Simulation summary

r2SCAN predicts that the (100) face of fcc NiH (spin-paired calculation) has an E_vac − EF of 4.82 eV. evGW0 gives LiCaH3 (Pm-3m) a calculated energy band gap of 3.50 eV. r2SCAN gives the (0001) face of rhombohedral H5 K1 La5 S4 (R3m, no. 160) a surface energy σ of 0.57 J m-2. r2SCAN predicts that the (100) face of cubic antiperovskite MgNi3C (remark: on the MgNi side of (100), nearest to Ni) has a dissociative adsorption barrier of gas-phase H2 (r2SCAN) of 0.12 eV, a transition-state energy ETS for dissociative adsorption of H2 (r²SCAN) of 0.12 eV and a H2 dissociated-state energy with the fragments next to each other (r2SCAN meta-GGA) of -1.34 eV.